{"formula": "Ca2SnO4", "sg": "Pbam", "case": "(010) surface, ending in O over Ca", "xc": "r²SCAN", "surface energy γ [J/m^2]": 1.44}